Computed values

hydroxyl-covered monoclinic ZrO2(-111) with a bridging OH density of 4.5 × 10¹⁴ cm⁻², surface Zr atom (bonded to 6 O, and to O of the adsorbate; 1.5 Å below the adsorbate-free surface's top heavy atom) beside intact adsorbed acetic acid, at a coverage of 0.75/nm² by HSE06 ΔSCF on r2SCAN+rVV10 geometries (remark: its lab check passed, but had no case like this; its calibration, in a metal, may not carry over; at best metastable, as a reacted form is lower; a bond of the surface opens; less sure for a transition metal in a compound) => BE(Zr 3d5/2) relative to E_vac of the surface prior to adsorption (single-line experimental calibration) 186.23 eV
bare W(110), reaction Hf(NMe2)4 → Hf(NMe2)3* + NMe2* (Hf(NMe2)4 = tetrakis(dimethylamido)hafnium) at a full inhibitor layer of butanethiol (bound by BuSH → C4H9* + S* + ½ H2; 2.7 per nm²), less one molecule per cell,, 1.48 nm² cell, gas at 10 Pa by transition-state theory on optB88-vdW//r2SCAN+rVV10 (remark: not checked against measurements; the product can fall back, so it assumes a further step that takes 1 s; with estimated vibrations) => log₁₀ of the net reaction rate per surface site (s⁻¹) at 150 °C, side reactions ignored 0.1, log₁₀ of the net reaction rate per surface site (s⁻¹) at 250 °C, side reactions ignored -3.6, log₁₀ of the net reaction rate per surface site (s⁻¹) at 350 °C, side reactions ignored -6.2
BaCd11 (I4_1/amd), r²SCAN geometry by r2SCAN + Boltzmann transport with a constant relaxation time (remark: this method missed its lab check on Hall coefficients for a constant mean free path; the mean Hall coefficient's sign depends on the scattering that is assumed) => low-field ordinary Hall constant at 295 K for a field applied along the a direction (positive if hole-like) -1.96 ×10⁻¹⁰ m³/C, low-field ordinary Hall coefficient RH at 295 K for B ∥ c -3.97 ×10⁻¹⁰ m³/C, ordinary Hall effect (OHE) coefficient averaged over orientations at 295 K (weak field, negative for electrons) -2.63 ×10⁻¹⁰ m³/C
ZrF4(-111) in the β phase, ligand transfer F* + HCl → Cl* + HF, which hands Cl to a top Zr atom (originally bonded to 6 F), 1.80 nm² slab cell by r2SCAN+rVV10 (remark: not checked against measurements) => adsorption energy of the unreacted molecule (negative = exothermic) -0.41 eV, ΔEr from isolated reactants to desorbed products 0.27 eV, energy of reaction from the isolated reactants to the adsorbed products, without desorption 0.02 eV, E_des of the gaseous product 0.26 eV
reaction H2* → 2 H* on Ni/Si-terminated NiSi(111) precovered with 5.2 H per nm², slab cell with a surface area of 1.16 nm² by rev-vdW-DF2 (remark: the layer rearranges into a higher form than its reference, and a lower one may exist; the search may have missed a lower arrangement of the layer) => dTS(H–H) of the breaking bond 1.43 Å, magnitude of the TS imaginary frequency with the slab atoms held fixed 745 cm-1, q_Bader(ads) at the TS -0.16 e, ΔZPE‡ (forward) -0.10 eV
two-atom system of uncharged Ar and Hg in free space, lowest electronic state found, unrestricted calculation by scalar-relativistic r2SCAN => expectation value of the S² operator with the atoms 3.5 Å apart 0.00
reaction of adsorbed H2O with adsorbed O to form 2 adsorbed OH on the Al/Co-terminated (110) surface of CoAl by harmonic transition-state theory on r2SCAN+rVV10//rev-vdW-DF2 (remark: the same calculation in rev-vdW-DF2 missed its lab check on barriers; the slab's lower magnetic state isn't used) => log₁₀(k_−1/s⁻¹), reverse step, per site with θ = 1 for each reacting adsorbate, T = 300 °C 6.9
reaction Co(tmeda)* → Co* + tmeda* on Si-terminated CoSi2(111) precovered with 16.1 Si per nm², 1.12 nm² cell, tmeda: tetramethylethylenediamine by harmonic transition-state theory on optB88-vdW//rev-vdW-DF2 (remark: the same calculation in rev-vdW-DF2 missed its lab check on clean surfaces' barriers) => lg(k_fwd/s⁻¹) at 200 °C 4.5, lg(k_fwd/s⁻¹) at 300 °C 6.3, lg(k_fwd/s⁻¹) at 400 °C 7.5, log₁₀(k_−1/s⁻¹), reverse step, per site with θ = 1 for each reacting adsorbate, T = 300 °C 12.9
monoclinic HfO2 (P21/c), N on O's site, threefold O site, charge -1, no free-carrier scattering, averaged over directions by PBEsol (partly with r2SCAN force constants) + T-matrix and Boltzmann transport (remark: the same calculation in r2SCAN missed its lab check on dopants that give free carriers; the defect's scattering is probably a little low; the host's anharmonic force constants fit less well than usual) => lattice heat conductivity for 1 × 10¹⁷ defects per cubic centimetre at 300 K 13.1 W/m-K, lattice component of the thermal conductivity at 300 K with 1 × 10¹⁸ defects per cm³ 13.1 W/m-K, lattice thermal conductivity (LTC) with 1 × 10^19 defects/cm^3 at T = 300 K 13.1 W/m-K, lattice thermal conductivity (LTC) with 1 × 10^20 defects/cm^3 at T = 300 K 12.8 W/m-K, 300 K lattice thermal conductivity at a defect density of 1E21 cm-3 10.6 W/m-K
Ge-Ge bond cleavage by HF in the germanium cluster model Ge(GeH3)(OH)2-GeH3 in water, with 3 extra explicit water molecules and 1 M etchant, via an associative route by LC-ωPBE-D3(BJ)/SMD//B3LYP-D4 (remark: this method missed its lab check; the change with temperature is unreliable; ωB97M-V's barriers for Ge and SiGe are far above those from measured etch rates) => log₁₀(k_TST/s⁻¹) per bond (80 °C, [etchant] = 1 M) -10.3
In-N bond breaking by H2O in the water-solvated In(OH)2(H2O)-NHIn(OH)2(H2O) cluster model of InN, hydrolyzed in pure water, 3 more waters included explicitly by ωB97M-V/C-PCM//B3LYP-D4 (remark: this method missed its lab check; the change with temperature is unreliable; the metal has fewer neighbors than in many solids, so may react far more easily than its film; the metal may hold too few waters; ωB97M-V's barriers on metals are below measured ones; forms with a further bridge, which can be much lower, were left out) => log10(k_Eyring/s⁻¹) per bond at 80 °C in pure water 3.3, log10(k_Eyring/s⁻¹) per bond at 160 °C in pure water 5.1
CHC adsorbed on Co(0001), slab cell with a surface area of 0.85 nm² by r2SCAN+rVV10//rev-vdW-DF2 (remark: not checked against measurements; its magnetic state may differ from rev-vdW-DF2's) => mean reaction energy per adsorbate for forming the adlayer from CH4(g) and H2(g), at 2.4 nm⁻² 2.78 eV, mean reaction energy per adsorbate for forming the adlayer from CH4(g) and H2(g), at 3.5 nm⁻² 2.80 eV, mean reaction energy per adsorbate for forming the adlayer from CH4(g) and H2(g), at 4.7 nm⁻² 2.88 eV, mean reaction energy per adsorbate for forming the adlayer from CH4(g) and H2(g), at 5.9 nm⁻² 3.20 eV, mean reaction energy per adsorbate for forming the adlayer from CH4(g) and H2(g), at 7.1 nm⁻² 3.38 eV, mean reaction energy per adsorbate for forming the adlayer from CH4(g) and H2(g), at 8.2 nm⁻² 3.56 eV
the gas-phase ligand exchange HfF4 + AlH3 → HfHF3 + AlH2F by ωB97X-D3(BJ) => length of the reacting Hf–F bond in the first reactant 1.90 Å, Mayer bond order of the reacting Hf-F bond in the first reactant 0.98, Hirshfeld charge of Hf in the first reactant 1.07 e, length of the aluminum–hydrogen bond that reacts in the second reactant 1.59 Å, MBO of the reacting Al–H bond in reactant 2 0.95, Hirshfeld (stockholder) charge of aluminum in the second reactant 0.49 e
Si, C–H defect pair (C_i–H_i), lowest-energy configuration for each charge state by r2SCAN meta-GGA => lowest of the three principal elastic dipole components, charge +1, Fermi level pinned to the VBM (positive = lattice dilation) -2.3 eV, intermediate principal value of the elastic dipole tensor (positive = expansive) for charge state +1, Fermi level at the VBM 7.0 eV, maximum eigenvalue of the elastic dipole tensor Pij for q = +1 and EF = E_VBM (positive = expansive) 15.7 eV
Mg-Zr co-doped wurtzite AlN with 8.33% Mg and 8.33% Zr on the cation sites, (0001) film, 0% epitaxial strain, one Al40Mg4Zr4N48 SQS supercell, single-domain state by DFT-LDA (remark: not checked against measurements) => C11 345 GPa, C12 146 GPa, C13 122 GPa, C33 288 GPa, C44 102 GPa
alpha-quartz SiO2 (P3_221), S–F defect pair (S_O–F_i), charge +1, atom: F with 1 S at 1.63 Å, part of the defect by r2SCAN ΔSCF (remark: such values missed their lab check, which had only other elements) => initial-state contribution to the F 1s core-level shift relative to substitutional F on the O site in charge state +1 -1.20 eV
C (Fd-3m), Sc at a substitutional site (Sc_C), lowest-energy configuration for each charge state by DD-r2SCAN => (1-/0) defect level above the top of the valence band 2.19 eV, pressure coefficient of ε(0/-1) − EV 5 meV/GPa, pressure dependence of the (0/-1) level depth below EC, d(EC − ET)/dP 1 meV/GPa
H penetration into CoSi(100) (Co/Si termination), H coverage 1.3 atoms/nm², from the most stable surface site to the most stable subsurface site up to 2.15 Å deep, tunneling neglected by BEEF-vdW + harmonic transition-state theory on rescaled rev-vdW-DF2 geometries and vibrations (remark: not checked against measurements) => log₁₀(k/s⁻¹) at 200 °C 1.5, log₁₀(k/s⁻¹) at 300 °C 3.6, log₁₀(k/s⁻¹) at 400 °C 5.0
InGaZnO4 in the amorphous state, O atom (bonded to 3 In and 1 Zn; 3.33 Å from the defect) at interstitial H (charge -1; as a hydroxyl; nearest metals Zn at 2.5 Å, Ga at 2.7 Å, Zn at 2.7 Å, In at 2.8 Å and Zn at 2.8 Å) by r2SCAN meta-GGA (remark: such values missed their lab check; a learned potential made the glass; metals trap two of the electrons, and in HSE06 such forms are almost never as stable as charge +1; includes a lasting rearrangement of the glass) => electric quadrupole coupling constant C_Q of the O-17 nucleus 2.57 MHz, EFG asymmetry parameter η 0.68
Ir by DFT (PBEsol) (remark: not checked against measurements) => spin-summed Fermi surface area 83.0 Å⁻², average Fermi velocity 8.66 ×10⁵ m/s, Fermi-level DOS per atom 0.885 states/(eV atom)
pair of Pt(111) electrodes separated by amorphous HfO2, Hf atom (bonded to 5 O at 2.02 to 2.19 Å and 2 Pt at 2.63 to 3.39 Å; 2.3 Å into the amorphous HfO2 from the electrode's outer plane) in a stack by PBEsol ΔSCF on r2SCAN geometries (remark: atoms' shifts narrowly missed their lab check; one small model of the interface; the stack has a lower, rebuilt form; the shift's zero is unsure by a few tenths of an eV; the frozen core made Hf's shifts 21% too large in test molecules) => core-level shift (CLS) of Hf 4f from its mean binding energy in amorphous HfO2 between 3 and 5.5 Å from the metal -0.47 eV, initial-state Hf 4f binding-energy shift, referenced to the average in the a-HfO2 at 3–5.5 Å from the metal -0.05 eV, Hf 4f final-state shift vs. the mean BE in a-HfO2 at 3–5.5 Å from the metal -0.42 eV
Mo (Im-3m), Fe migration by the vacancy mechanism, on Mo's site, paired with a vacancy of Mo by optB86b-vdW on r2SCAN geometries (remark: not checked against measurements) => Em (3D) 1.03 eV, maximum saddle-point energy of the dopant-moving jumps, with the lowest dopant–vacancy pair as zero 0.75 eV, binding energy of the solute–vacancy pair (positive values mean binding) 0.05 eV
an isolated pair of neutral Rb and Re atoms, lowest electronic state found, relative to the separate atoms by scalar-relativistic MP2 (remark: not checked against measurements; lacks spin-orbit coupling, which matters here) => interaction potential at an internuclear distance of 1.1 Å 144.7 eV, interaction potential at an internuclear distance of 1.2 Å 93.36 eV, interaction potential at an internuclear distance of 1.3 Å 61.12 eV, interaction potential at an internuclear distance of 1.4 Å 40.47 eV, interaction potential at an internuclear distance of 1.5 Å 26.89 eV, interaction potential at an internuclear distance of 1.6 Å 17.74 eV
P in place of Si at the MoSi2(110) (tetragonal) / TiN(111) (Ti-terminated) coincidence interface, Γ = 1/0.71 atoms/nm², 4:9 interface supercell, twisted by 0.1°, TiN lattice strained 0.9% and 0.6% by RPBE (remark: the same calculation in r2SCAN missed its lab check; an idealized interface, with no sites tried inside the TiN; the conductor would break within itself first) => free-surface minus interface segregation energy per solute atom (Rice-Wang, negative = embrittling), with the solute on the TiN fracture surface -0.76 eV
bare (110) face of NiAl, P atom (bonded to 3 Cl, and to Ni of the surface) of intact adsorbed PCl3, at a coverage of 1.08/nm² by RPBE ΔSCF on r2SCAN+rVV10 geometries (remark: its lab check passed, but had no case like this; at best metastable, as a reacted form is lower) => P 2p3/2 core-level binding energy (CLBE, Fermi-level reference, aligned to one measured peak) 132.03 eV
oxygen vacancy (V_O) close to the interface between amorphous SiO2 and amorphous InGaZnO4 (model 2), layer: amorphous InGaZnO4, distance from interface 2: 4.4 Å, bonded atoms: 1 Ga + 1 In + 1 Zn, Fermi level: VBM of a-InGaZnO4, reference: O2 molecules by r2SCAN meta-GGA (remark: one site in one model; a nearby site is lower; a lower state of another sort isn't counted; not checked against measurements) => ΔHf (q = +1) 2.15 eV
wurtzite GaN with Nd on 8.33% of the cation sites, stress-free, one quasi-random Ga44Nd4N48 cell, uniform polarization reversal through the layered hexagonal structure by r2SCAN+rVV10 (remark: 4f levels left out) => transition-state cell volume normalized per cation site 23.53 Å^3, transition-state c/a ratio 1.416, calculated band gap (at the transition state) 1.68 eV
unsupported (110) slab of rutile SnO2 (space group P42/mnm) containing 4 cation layers, (2×1) cell, NH-for-O substitution at a coverage of 2 per 43 Å² on each side by one-shot HSE06 on r2SCAN+rVV10 orbitals and geometries (remark: not checked against measurements; sensitive to the arrangement of H; a one-shot gap may be too wide; the k-mesh can miss a band edge) => mean of the top- and bottom-surface EAs 4.36 eV, calculated band gap (counting any surface states) 2.32 eV
gaseous CoBr3, name: cobalt tribromide by ωB97M-V without VV10//ωB97X-D3(BJ) => permanent dipole moment 0.00 D
Ca-Si co-doped wurtzite AlN with 12.5% Ca and 12.5% Si on the cation sites, no applied stress, one SQS realization with cell contents Al36Ca6Si6N48 by HSE06 hybrid DFT => clamped static relative permittivity perpendicular to the c axis 8.73, clamped static relative permittivity along the c axis 9.82
BaAu2In2 (Pnma), structure optimized with r2SCAN, axes chosen so that c > a > b by HSE06 hybrid DFT => ρ₀λ product along a (constant mean free path approximation) 23.8 ×10⁻¹⁶ Ω m², ρλ along the b axis at constant λ 13.3 ×10⁻¹⁶ Ω m², (ρ₀λ)_c, constant mean free path 29.0 ×10⁻¹⁶ Ω m², ρλ product (constant mean free path, from the direction-averaged conductivity) 19.8 ×10⁻¹⁶ Ω m²
magnesium and hafnium co-doped zinc blende GaN, 4.17 at.% Mg and 4.17 at.% Hf on the cation sublattice, no applied stress, one SQS realization with cell contents Ga44Mg2Hf2N48 by DFT (PBEsol) (remark: not checked against measurements) => energy difference from the wurtzite phase, E − E_wurtzite 25.0 meV per formula unit